Within r2SCAN on r2SCAN+rVV10 geometries, an O atom (in C8H11O2Si; bonded to C and Si, and to Hf of the surface; one of 2 alike) of the adsorbed product of the step O-H* + SiPh(OMe)3 → O-SiPh(OMe)2* + MeOH on hydroxylated (-111) surface of monoclinic HfO2 with 2.3 terminal and 2.3 bridging OH groups per nm² (adsorption density 0.76 nm⁻²) (remark: the product may have lower forms) is found to have an O Bader charge (ground state) of -1.36 e, a Q_Bader of O (final state, incl. core-hole charge) of -0.80 e, a Bader electrons gained by the adsorbate upon core-hole creation (overestimates the charge transfer) of 0.19 and a peak-to-peak variation of the initial-state oxygen 1s shift among like atoms of 0.18 eV.

Within r2SCAN on r2SCAN+rVV10 geometries, an O atom (bonded to C and Hf; one of 4 alike) of intact adsorbed Hf(OEt)4 on hydroxylated α-cristobalite SiO2(101) (single silanols, 4.9 OH/nm²) (adsorption density 0.61 nm⁻²) (remark: at best metastable, as a reacted form is lower) is found to have an O Bader charge (ground state) of -1.23 e, a Q_Bader of O (final state, incl. core-hole charge) of -0.70 e, a Bader electrons gained by the adsorbate upon core-hole creation (overestimates the charge transfer) of 0.07 and a peak-to-peak variation of the initial-state oxygen 1s shift among like atoms of 0.32 eV.

Si at the Al position adjacent to an O interstitial in alpha-alumina in #167 (charge -1, atom: O with 4 Al at 1.86 to 1.97 Å and 3 O at 2.16 to 2.28 Å, part of the defect) was studied in r2SCAN meta-GGA, where its net Bader charge on O in the ground state equals -1.66 e and its Δq_Bader(O) relative to the pristine bulk equals 0.01 e.